Relaxed structures from a DFT study of these cases:
- tetrakis(ethylmethylamido)hafnium adsorbed on chlorinated monoclinic HfO2(-111), with 2.3 terminal Cl and 6.9 bridging Cl per nm²
- the reaction Cl* + Hf(NEtMe)4 → NEtMe* + HfCl(NEtMe)3 (Hf(NEtMe)4 = tetrakis(ethylmethylamido)hafnium) on chlorinated monoclinic HfO2(-111), with 2.3 terminal Cl and 6.9 bridging Cl per nm²

They can include metastable forms and reference structures, such as a clean host or a free molecule. Learned potentials proposed many of the starting structures, and made any amorphous part.

A slab (C12Cl24H32Hf37N4O60), relaxed in r2SCAN+rVV10 with the first 42 atoms held:
169
Lattice="11.8704 0 0 -4.9449 11.0328 0 0 0 35" pbc="T T F"
Cl 4.512 2.11 6
Cl -1.092 5.788 6.001
Cl 5.172 9.465 6
Cl -0.351 2.509 6.469
Cl 5.913 6.187 6.468
Cl 0.31 9.863 6.469
Cl 7.944 3.608 6.684
Cl 2.34 7.286 6.684
Cl -3.265 10.963 6.684
Cl 7.888 0.628 6.99
Cl 2.283 4.305 6.99
Cl -3.322 7.982 6.99
O 10.39 0.469 8.192
Hf 9.594 2.335 8.177
O 4.785 4.146 8.191
Hf 3.989 6.012 8.177
O -0.821 7.824 8.192
Hf -1.616 9.69 8.177
Hf 3.752 2.41 8.281
Hf -1.853 6.087 8.281
Hf 4.412 9.765 8.281
O 4.139 0.48 8.472
O -1.466 4.158 8.473
O 4.799 7.835 8.473
Hf 6.124 0.074 8.667
Hf 0.519 3.752 8.666
Hf 6.784 7.429 8.666
O 1.78 2.051 8.759
O 8.045 5.728 8.76
O 2.44 9.406 8.759
Hf 0.452 0.42 8.874
Hf 6.717 4.098 8.874
Hf 1.112 7.775 8.874
O 5.896 2.092 9.122
O 0.29 5.77 9.122
O 6.556 9.447 9.122
O -0.585 2.196 9.509
O 5.68 5.873 9.509
O 0.076 9.551 9.509
O 8.383 2.891 9.671
O 2.778 6.569 9.671
O -2.828 10.246 9.671
O 3.76 2.922 10.388
O -1.846 6.6 10.387
O 4.419 10.276 10.388
O 6.625 0.189 10.748
O 1.019 3.868 10.746
O 7.283 7.546 10.747
O 0.23 0.289 10.985
O 6.495 3.967 10.985
O 0.89 7.645 10.985
Hf 5.439 2.033 11.285
Hf -0.167 5.71 11.283
Hf 6.099 9.387 11.282
O -1.414 4.087 11.449
O 4.193 0.409 11.45
O 4.852 7.764 11.451
Hf -0.273 2.315 11.621
Hf 5.991 5.994 11.624
Hf 0.388 9.67 11.624
Hf 8.527 3.477 11.666
Hf 2.922 7.155 11.668
Hf -2.682 10.833 11.666
O 9.672 1.691 11.827
O 4.067 5.369 11.831
O -1.538 9.047 11.83
Hf 8.429 0.062 11.981
Hf 2.824 3.739 11.981
Hf -2.781 7.417 11.98
O 1.756 1.82 12.294
O 8.018 5.499 12.295
O 2.415 9.174 12.298
O 7.238 1.908 12.517
O 1.633 5.586 12.514
O -3.971 9.265 12.514
O 4.496 2.842 12.885
O -1.11 6.519 12.883
O 5.156 10.197 12.883
O -0.12 2.91 13.637
O 6.138 6.583 13.647
O 0.537 10.259 13.645
O 8.843 3.587 13.747
O -2.361 10.943 13.75
O 3.241 7.262 13.752
O 2.373 3.68 14.146
O -3.235 7.358 14.144
O 3.031 11.031 14.145
Hf 1.549 1.679 14.409
Hf 7.811 5.355 14.411
Hf 2.208 9.03 14.415
O 0.21 0.063 14.5
O 6.472 3.734 14.509
O 0.864 7.414 14.503
Hf 7.732 2.021 14.573
Hf 2.125 5.701 14.57
Hf -3.477 9.381 14.567
O 9.719 1.623 14.799
O 4.111 5.301 14.819
O -1.494 8.979 14.815
Hf 4.5 3.37 14.994
Hf -1.107 7.048 14.99
Hf 5.161 10.724 14.985
O 3.462 1.63 15.121
Hf -1.355 3.444 15.128
O -2.144 5.308 15.113
Hf 4.912 7.12 15.148
O 4.125 8.981 15.119
Hf -0.693 10.8 15.14
Cl 5.986 1.468 16.271
Cl 0.375 5.137 16.261
Cl 6.651 8.836 16.26
Cl 0.306 2.163 16.601
Cl 6.593 5.848 16.607
Cl 0.974 9.525 16.613
Cl 8.588 3.258 16.799
Cl 2.948 6.933 16.792
Cl -2.618 10.614 16.815
Cl 3.789 3.666 17.297
Cl -1.813 7.337 17.294
Cl 4.43 11.026 17.275
H 5.348 7.702 18.375
H 7.619 8.078 18.983
H 0.091 0.288 19.121
H 7.901 1.692 19.178
H 4.051 8.521 19.216
H 10.284 2.364 19.362
C 4.975 7.958 19.383
H 2.323 10.381 19.514
H 0.8 1.846 19.579
H 3.924 6.064 19.563
H 1.75 0.355 19.729
H 9.223 3.701 19.832
C 0.743 0.782 19.856
C 7.285 8.273 20.014
N 5.936 8.81 20.049
C 9.557 2.698 20.107
C 4.652 6.658 20.119
C 8.382 1.743 20.17
H 5.543 6.043 20.253
H -3.879 8.984 20.453
C 2.69 10.533 20.542
N 8.763 0.413 20.588
H 7.391 7.329 20.569
H 7.614 2.141 20.854
H 2.96 9.546 20.943
H 10.068 2.756 21.071
H 4.242 6.879 21.107
H 1.846 10.896 21.148
N 0.241 0.604 21.208
Hf 5.499 10.468 21.186
H 1.206 2.33 21.878
H 2.11 0.845 22.128
C 1.094 1.271 22.168
H 6.641 8.411 22.88
N 5.064 9.789 23.053
H 3.3 10.842 23.333
C 0.564 1.195 23.586
C 5.855 8.697 23.587
H -0.422 1.659 23.654
H 5.24 7.801 23.768
H 0.465 0.16 23.915
C 3.917 10.124 23.881
H 3.296 9.224 24.034
H 1.235 1.714 24.272
H 6.352 8.952 24.532
H 9.805 0.59 25.13
C 4.267 10.714 25.244
H 3.356 10.964 25.792
H 4.836 10.012 25.856

A slab (C3Cl23H8Hf36NO60), relaxed in r2SCAN+rVV10 with the first 42 atoms held:
131
Lattice="11.8704 0 0 -4.9449 11.0328 0 0 0 35" pbc="T T F"
Cl 4.511 2.11 6
Cl -1.092 5.788 6.001
Cl 5.171 9.465 6
Cl -0.351 2.509 6.469
Cl 5.913 6.187 6.468
Cl 0.31 9.863 6.469
Cl 7.944 3.608 6.684
Cl 2.34 7.286 6.684
Cl -3.265 10.963 6.684
Cl 7.888 0.628 6.99
Cl 2.283 4.305 6.99
Cl -3.322 7.982 6.99
O 10.39 0.469 8.192
Hf 9.594 2.335 8.177
O 4.785 4.146 8.191
Hf 3.989 6.012 8.177
O -0.821 7.824 8.192
Hf -1.616 9.69 8.177
Hf 3.752 2.41 8.281
Hf -1.853 6.087 8.281
Hf 4.413 9.765 8.281
O 4.139 0.48 8.472
O -1.466 4.158 8.473
O 4.799 7.835 8.473
Hf 6.124 0.074 8.667
Hf 0.519 3.752 8.666
Hf 6.784 7.429 8.666
O 1.78 2.051 8.759
O 8.045 5.729 8.76
O 2.44 9.406 8.759
Hf 0.452 0.42 8.874
Hf 6.717 4.098 8.874
Hf 1.112 7.775 8.874
O 5.896 2.092 9.122
O 0.29 5.77 9.121
O 6.556 9.447 9.121
O -0.585 2.196 9.509
O 5.681 5.873 9.509
O 0.076 9.551 9.509
O 8.383 2.891 9.671
O 2.777 6.569 9.671
O -2.828 10.246 9.671
O 3.755 2.918 10.385
O -1.846 6.603 10.392
O 4.421 10.278 10.386
O 6.623 0.193 10.746
O 7.282 7.545 10.748
O 1.02 3.858 10.757
O 0.232 0.287 10.988
O 6.499 3.974 10.981
O 0.888 7.646 10.984
Hf 5.436 2.039 11.275
Hf -0.18 5.714 11.306
Hf 6.104 9.384 11.281
O -1.414 4.079 11.446
O 4.193 0.411 11.46
O 4.85 7.769 11.45
Hf -0.267 2.31 11.626
Hf 5.993 6 11.62
Hf 0.389 9.667 11.614
Hf 8.529 3.481 11.66
Hf 2.923 7.158 11.657
Hf -2.681 10.829 11.671
O 9.671 1.695 11.827
O 4.063 5.376 11.824
O -1.532 9.045 11.853
Hf 8.43 0.065 11.974
Hf 2.821 3.741 11.982
Hf -2.754 7.403 12.007
O 1.762 1.803 12.321
O 8.015 5.506 12.301
O 2.407 9.181 12.289
O 7.239 1.919 12.509
O 1.634 5.599 12.513
O -3.973 9.253 12.52
O 4.517 2.882 12.863
O -1.117 6.494 12.901
O 5.144 10.193 12.879
O -0.116 2.904 13.643
O 0.505 10.221 13.649
O 6.142 6.598 13.651
O 3.233 7.275 13.747
O 8.846 3.615 13.752
O -2.352 10.893 13.754
O 7.954 0.004 14.14
O 2.368 3.681 14.135
O -3.22 7.372 14.185
Hf 1.548 1.664 14.441
Hf 7.813 5.376 14.407
Hf 2.205 9.025 14.404
O 0.188 0.06 14.468
O 6.476 3.759 14.498
Hf 7.719 2.029 14.56
Hf 2.111 5.716 14.552
O 0.858 7.43 14.586
Hf -3.492 9.384 14.568
O 9.7 1.624 14.766
O 4.099 5.316 14.809
O 3.513 1.634 14.99
Hf 4.502 3.389 14.962
Hf 5.15 10.733 14.976
Hf -1.369 3.448 15.107
Hf 4.904 7.127 15.144
O -1.545 8.997 15.089
O 4.128 8.987 15.115
Hf -0.68 10.806 15.132
O -2.18 5.318 15.221
Hf -1.129 7.052 15.218
Cl 0.424 5.055 16.221
Cl 5.954 1.505 16.26
Cl 6.663 8.831 16.288
Cl 0.173 2.15 16.616
Cl 6.573 5.838 16.619
Cl 1.09 9.602 16.604
Cl -2.755 10.911 16.736
Cl 8.547 3.17 16.795
Cl 3.003 6.928 16.838
Cl 3.689 3.616 17.249
N -1.501 7.168 17.257
Cl 4.442 11.009 17.282
H -1.982 5.142 17.488
H -1.258 9.233 17.604
C -1.872 6.025 18.104
C -1.391 8.314 18.148
H 9 6.213 18.526
H -0.541 8.217 18.831
H -2.3 8.416 18.758
H 0.127 5.681 18.91
C -0.91 5.71 19.25
H -1.158 4.731 19.665
H -0.977 6.436 20.059

A molecule (C9ClH24HfN3), relaxed in r2SCAN+rVV10:
38
C9ClH24HfN3
Cl -1.961 -1.799 -1.795
Hf -0.426 -0.592 -0.395
C -2.408 -1.605 1.865
C -0.993 -1.94 2.306
N 0.013 -1.567 1.323
C 1.338 -1.954 1.771
H -2.522 -0.537 1.655
H -2.689 -2.165 0.971
H -3.12 -1.856 2.652
H -0.924 -3.019 2.514
H -0.775 -1.433 3.26
H 2.093 -1.653 1.045
H 1.586 -1.48 2.732
H 1.412 -3.041 1.919
C -1.612 1.805 -2.155
C -1.488 2.293 -0.722
N -0.987 1.269 0.179
C -0.891 1.778 1.535
H -2.356 1.012 -2.245
H -0.657 1.42 -2.531
H -1.911 2.621 -2.814
H -0.819 3.168 -0.685
H -2.469 2.651 -0.373
H -0.506 1.012 2.21
H -1.871 2.108 1.912
H -0.217 2.645 1.586
C 2.139 1.854 -0.968
C 2.407 0.49 -1.573
N 1.365 -0.476 -1.295
C 1.712 -1.8 -1.797
H 2.976 2.524 -1.171
H 2.009 1.781 0.113
H 1.237 2.303 -1.384
H 3.363 0.102 -1.185
H 2.545 0.586 -2.662
H 2.652 -2.162 -1.36
H 1.816 -1.809 -2.89
H 0.935 -2.536 -1.548

A slab (C3Cl23H8Hf36NO60), relaxed in r2SCAN+rVV10 with the first 42 atoms held:
131
Lattice="11.8704 0 0 -4.9449 11.0328 0 0 0 35" pbc="T T F"
Cl 4.512 2.11 6
Cl -1.092 5.788 6.001
Cl 5.172 9.465 6
Cl -0.351 2.509 6.469
Cl 5.913 6.187 6.468
Cl 0.31 9.863 6.469
Cl 7.944 3.608 6.684
Cl 2.34 7.286 6.684
Cl -3.265 10.963 6.684
Cl 7.888 0.628 6.99
Cl 2.283 4.305 6.99
Cl -3.322 7.982 6.99
O 10.39 0.469 8.192
Hf 9.594 2.335 8.177
O 4.785 4.146 8.191
Hf 3.989 6.012 8.177
O -0.821 7.824 8.192
Hf -1.616 9.69 8.177
Hf 3.752 2.41 8.281
Hf -1.853 6.087 8.281
Hf 4.412 9.765 8.281
O 4.139 0.48 8.472
O -1.466 4.158 8.473
O 4.799 7.835 8.473
Hf 6.124 0.074 8.667
Hf 0.519 3.752 8.666
Hf 6.784 7.429 8.666
O 1.78 2.051 8.759
O 8.045 5.728 8.76
O 2.44 9.406 8.759
Hf 0.452 0.42 8.874
Hf 6.717 4.098 8.874
Hf 1.112 7.775 8.874
O 5.896 2.092 9.122
O 0.29 5.77 9.121
O 6.556 9.447 9.121
O -0.585 2.196 9.509
O 5.68 5.873 9.509
O 0.076 9.551 9.509
O 8.383 2.891 9.671
O 2.778 6.569 9.671
O -2.828 10.246 9.671
O 3.755 2.918 10.385
O -1.846 6.603 10.392
O 4.421 10.277 10.385
O 6.623 0.193 10.746
O 7.281 7.545 10.748
O 1.02 3.858 10.756
O 0.232 0.287 10.987
O 6.499 3.974 10.981
O 0.888 7.646 10.983
Hf 5.436 2.038 11.275
Hf -0.18 5.714 11.306
Hf 6.104 9.383 11.281
O -1.414 4.079 11.446
O 4.193 0.411 11.459
O 4.85 7.768 11.45
Hf -0.267 2.31 11.625
Hf 5.993 6 11.62
Hf 0.389 9.666 11.614
Hf 8.529 3.481 11.66
Hf 2.923 7.159 11.657
Hf -2.681 10.828 11.671
O 9.672 1.695 11.827
O 4.063 5.376 11.824
O -1.532 9.045 11.853
Hf 8.43 0.065 11.974
Hf 2.821 3.742 11.982
Hf -2.754 7.403 12.007
O 1.762 1.803 12.321
O 8.015 5.506 12.301
O 2.407 9.181 12.289
O 7.239 1.919 12.509
O 1.634 5.599 12.513
O -3.973 9.253 12.52
O 4.517 2.882 12.863
O -1.116 6.494 12.9
O 5.144 10.193 12.879
O -0.116 2.904 13.643
O 0.505 10.221 13.649
O 6.142 6.597 13.651
O 3.233 7.275 13.746
O 8.846 3.615 13.752
O -2.352 10.893 13.754
O 7.953 0.004 14.14
O 2.368 3.681 14.134
O -3.22 7.372 14.185
Hf 1.548 1.664 14.441
Hf 7.813 5.376 14.408
Hf 2.204 9.026 14.404
O 0.188 0.06 14.467
O 6.476 3.759 14.498
Hf 7.718 2.03 14.561
Hf 2.112 5.716 14.551
O 0.858 7.43 14.586
Hf -3.493 9.384 14.568
O 9.7 1.624 14.766
O 4.099 5.316 14.81
O 3.512 1.634 14.991
Hf 4.502 3.389 14.962
Hf 5.15 10.733 14.976
Hf -1.369 3.448 15.107
Hf 4.904 7.127 15.144
O -1.546 8.997 15.09
O 4.128 8.987 15.116
Hf -0.68 10.806 15.132
O -2.179 5.318 15.221
Hf -1.129 7.051 15.219
Cl 0.426 5.054 16.219
Cl 5.954 1.504 16.26
Cl 6.662 8.831 16.288
Cl 0.173 2.15 16.616
Cl 6.574 5.839 16.619
Cl 1.089 9.601 16.604
Cl -2.755 10.912 16.736
Cl 8.546 3.171 16.794
Cl 3.003 6.929 16.838
Cl 3.69 3.616 17.249
N -1.497 7.166 17.258
Cl 4.44 11.009 17.282
H -1.967 5.137 17.49
H -1.266 9.233 17.604
C -1.86 6.021 18.106
C -1.389 8.312 18.149
H 9.012 6.205 18.53
H -0.535 8.221 18.827
H -2.296 8.408 18.763
H 0.143 5.689 18.905
C -0.893 5.712 19.249
H -1.133 4.731 19.665
H -0.963 6.437 20.059

A slab (C12Cl24H32Hf37N4O60), relaxed in r2SCAN+rVV10 with the first 42 atoms held:
169
Lattice="11.8704 0 0 -4.9449 11.0328 0 0 0 35" pbc="T T F"
Cl 4.511 2.11 6
Cl -1.092 5.788 6.001
Cl 5.171 9.465 6
Cl -0.351 2.509 6.469
Cl 5.913 6.187 6.468
Cl 0.31 9.863 6.469
Cl 7.944 3.608 6.684
Cl 2.34 7.286 6.684
Cl -3.265 10.963 6.684
Cl 7.888 0.628 6.99
Cl 2.283 4.305 6.99
Cl -3.322 7.982 6.99
O 10.39 0.469 8.192
Hf 9.594 2.335 8.177
O 4.785 4.146 8.191
Hf 3.989 6.012 8.177
O -0.821 7.824 8.192
Hf -1.616 9.69 8.177
Hf 3.752 2.41 8.281
Hf -1.853 6.087 8.281
Hf 4.413 9.765 8.281
O 4.139 0.48 8.472
O -1.466 4.158 8.473
O 4.799 7.835 8.473
Hf 6.124 0.074 8.667
Hf 0.519 3.752 8.666
Hf 6.784 7.429 8.666
O 1.78 2.051 8.759
O 8.045 5.729 8.76
O 2.44 9.406 8.759
Hf 0.452 0.42 8.874
Hf 6.717 4.098 8.874
Hf 1.112 7.775 8.874
O 5.896 2.092 9.122
O 0.29 5.77 9.121
O 6.556 9.447 9.121
O -0.585 2.196 9.509
O 5.681 5.873 9.509
O 0.076 9.551 9.509
O 8.383 2.891 9.671
O 2.777 6.569 9.671
O -2.828 10.246 9.671
O 3.76 2.922 10.388
O -1.845 6.598 10.388
O 4.421 10.278 10.388
O 6.623 0.191 10.747
O 1.018 3.868 10.747
O 7.285 7.545 10.747
O 0.229 0.29 10.986
O 6.495 3.967 10.986
O 0.888 7.643 10.985
Hf 5.439 2.032 11.283
Hf -0.164 5.708 11.279
Hf 6.098 9.389 11.284
O 4.19 0.409 11.447
O 4.853 7.764 11.448
O -1.413 4.087 11.451
Hf -0.274 2.318 11.628
Hf 5.992 5.992 11.624
Hf 0.386 9.671 11.621
Hf 8.528 3.478 11.669
Hf 2.924 7.156 11.665
Hf -2.684 10.834 11.667
O 9.673 1.692 11.833
O 4.068 5.369 11.83
O -1.54 9.045 11.828
Hf 8.43 0.063 11.981
Hf 2.825 3.738 11.981
Hf -2.786 7.417 11.977
O 1.751 1.822 12.298
O 8.02 5.496 12.296
O 2.417 9.176 12.289
O 7.24 1.91 12.513
O 1.636 5.586 12.51
O -3.974 9.265 12.517
O 4.496 2.84 12.883
O -1.112 6.513 12.882
O 5.157 10.197 12.886
O 6.142 6.58 13.644
O 0.539 10.268 13.634
O -0.131 2.905 13.655
O 3.25 7.267 13.747
O -2.369 10.942 13.75
O 8.849 3.589 13.756
O 7.981 0.003 14.144
O 2.372 3.681 14.145
O -3.234 7.354 14.14
Hf 1.544 1.68 14.415
Hf 7.812 5.354 14.413
Hf 2.21 9.036 14.404
O 0.205 0.06 14.515
O 6.469 3.734 14.503
O 0.872 7.418 14.473
Hf 7.732 2.025 14.57
Hf 2.13 5.704 14.561
Hf -3.48 9.376 14.57
O 9.717 1.625 14.831
O 4.112 5.3 14.818
O -1.494 8.975 14.797
Hf 4.499 3.368 14.992
Hf -1.098 7.044 14.963
Hf 5.159 10.726 14.996
O 3.46 1.63 15.117
O -2.147 5.309 15.138
Hf 4.911 7.123 15.14
O 4.12 8.987 15.125
Hf -0.695 10.797 15.13
Hf -1.354 3.447 15.165
Cl 0.389 5.182 16.248
Cl 5.984 1.442 16.257
Cl 6.647 8.818 16.266
Cl 0.338 2.187 16.618
Cl 6.577 5.843 16.605
Cl 0.961 9.49 16.58
Cl 8.542 3.245 16.8
Cl 2.988 6.935 16.819
Cl -2.624 10.611 16.804
Cl 3.819 3.653 17.303
Cl -1.835 7.374 17.27
Cl 4.468 11.016 17.308
H -1.057 4.275 18.205
H 0.173 10.83 18.834
H 1.439 4.57 18.87
H 7.258 7.836 19.028
H 2.159 9.465 19.124
H 8.115 6.313 19.175
C -1.216 4.538 19.271
H -2.223 4.975 19.299
H -1.366 10.265 19.466
H 9.85 2.578 19.704
N -0.264 5.535 19.7
C 7.806 7.196 19.736
C -0.303 10.359 19.711
C 1.095 5.042 19.802
H -3.506 10.511 19.766
N 0.236 9.021 19.901
H -0.283 2.695 19.964
H 1.782 5.863 20.017
C 1.683 8.998 19.998
C -1.226 3.234 20.067
H 2.048 7.969 20.055
H 6.828 9.75 20.183
Hf -0.925 7.395 20.32
N -2.926 7.861 20.324
H 7.086 6.871 20.504
H 1.225 4.302 20.603
C -4.082 10.077 20.586
H 4.352 1.241 20.668
C 4.798 0.271 20.9
H 2.06 9.518 20.889
H 5.847 0.441 21.148
H -1.393 3.428 21.129
C -3.321 8.924 21.241
H -4.283 10.863 21.317
H -2.419 9.321 21.723
H -0.643 10.901 21.786
H 7.931 8.508 22.055
H -1.911 5.709 22.268
N -0.526 7.27 22.312
H 0.315 4.67 22.731
H 0.616 8.978 22.673
C -1.214 6.176 22.98
C 0.175 8.145 23.221
C -0.291 5.094 23.534
H -1.845 6.572 23.793
H 0.988 7.639 23.76
H -0.868 4.29 23.997
H -0.503 8.565 23.983
H 0.383 5.496 24.291
